DFT results

compound	space group	system	method	remark	result
Ag2Sr2Y	P4/mbm	substitutional gold on the silver site (Au_Ag), substituted fraction x = 1/12	rev-vdW-DF2	-	DOS within ~0.4 eV of EF 0.887 states/eV per atom
C2N2Nb3Ti	I4/mmm	substitutional molybdenum on the niobium site (Mo_Nb) (next to 2 C and 4 N), substituted fraction x = 1/12	HSE06	-	DOS within ~0.4 eV of EF 0.289 states/eV per atom
Mg5In2Ga	C2/m	neutral Mg interstitial, 32-atom cell	HSE06	-	DOS within ~0.4 eV of EF 0.303 states/eV per atom
Hf2Se4Te2Ti	-	2D sheet	r²SCAN	doubtful	DOS within ~0.4 eV of EF 0.253 states/eV per atom
V2Co3NiSi6	R3m	neutral Co vacancy (site 3 of 3), 36-atom cell	BEEF-vdW	-	DOS within ~0.4 eV of EF 0.502 states/eV per atom
CaRhZn	C2/m	neutral calcium vacancy (V_Ca), supercell of 36 atoms	N12	-	DOS within ~0.4 eV of EF 0.580 states/eV per atom
Cu3Ga9In2La6Zn10	P2	dopants on mutually distant sites	LDA	doubtful: the average over energy may be far from the value at the Fermi level itself, and can even change the other way	DOS within ~0.4 eV of EF 0.389 states/eV per atom
Ge2Mn3	R-3m	-	r²SCAN	-	DOS within ~0.4 eV of EF 0.585 states/eV per atom; spin polarisation in the vicinity of the Fermi level -37.20 %; maximum site-projected spin moment 2.811 μB
Ca2GaPd3	R-3m	substitutional tantalum on the calcium site (Ta_Ca), with 6.25% tantalum	GGA-PBEsol	-	DOS within ~0.4 eV of EF 0.461 states/eV per atom
AsScSeY	R3m	-	rVV10	-	DOS within ~0.4 eV of EF 0.476 states/eV per atom
AlCuTi6	P-6m2	neutral titanium self-interstitial (Ti_i), supercell of 24 atoms	GGA-PBEsol	-	DOS within ~0.4 eV of EF 1.174 states/eV per atom
NbPd5Zn	P4/mmm	neutral palladium antisite on the zinc site (Pd_Zn), supercell of 28 atoms	r2SCAN+rVV10	-	DOS within ~0.4 eV of EF 0.456 states/eV per atom
Sc3FeSi3	C2/m	-	HISS	-	DOS within ~0.4 eV of EF 0.380 states/eV per atom
PdSbSr	I4_1md	substitutional calcium on the strontium site (Ca_Sr), substituted fraction x = 1/10	vdW-DF-cx	-	DOS within ~0.4 eV of EF 0.445 states/eV per atom
C3Ta5V	P3m1	neutral vanadium antisite on the tantalum site (site 3 of 5), supercell of 36 atoms	HISS	-	DOS within ~0.4 eV of EF 0.255 states/eV per atom
inverse Heusler Mn2CoGa	F-43m	Mo substituting for Mn (next to 4 Co and 4 Mn), 1 in 16	GGA-PBEsol	doubtful	DOS within ~0.4 eV of EF 0.558 states/eV per atom; spin polarisation in the vicinity of the Fermi level 54.22 %; total magnetization of the cell 15.14 μB; maximum site-projected spin moment 2.668 μB
TiMo2VS8	P3m1	Se substituting for S (site 2 of 8), 1 in 24	rVV10	-	DOS within ~0.4 eV of EF 0.250 states/eV per atom; spin polarisation in the vicinity of the Fermi level -20.70 %; total magnetization of the cell 2.601 μB; maximum site-projected spin moment 0.820 μB
Nb3SnS6	P6322	neutral S-on-Sn antisite, 40-atom cell	r2SCAN+D3(BJ)	-	DOS within ~0.4 eV of EF 0.410 states/eV per atom
C2PSV4	P-6m2	substitutional nitrogen on the carbon site (N_C), substituted fraction x = 1/8	r²SCAN	-	DOS within ~0.4 eV of EF 0.610 states/eV per atom
AuCu2Ta3Zn6	Cmmm	-	HSE06	-	DOS within ~0.4 eV of EF 0.299 states/eV per atom; excess enthalpy over a mechanical mixture of P4/mmm TaCuZn2 and P4/mmm TaAuZn2 -5.212 meV atom⁻¹
Co7Ge6Ti4	Im-3m	neutral cobalt vacancy (V_Co) (4-fold site), supercell of 34 atoms	PBEsol+U	doubtful: the average over energy may be far from the value at the Fermi level itself, and can even change the other way	DOS within ~0.4 eV of EF 0.640 states/eV per atom
Ba4Mo2SO7	C2/m	-	SOGGA	-	DOS within ~0.4 eV of EF 0.415 states/eV per atom
Ba4Au3	P-1	-	GGA-PBEsol	-	DOS within ~0.4 eV of EF 0.675 states/eV per atom
NbTaTe8Zr2	P-3m1	substitutional selenium on the tellurium site (Se_Te) (site 1 of 4), substituted fraction x = 1/24	r2SCAN+SOC	-	DOS within ~0.4 eV of EF 0.482 states/eV per atom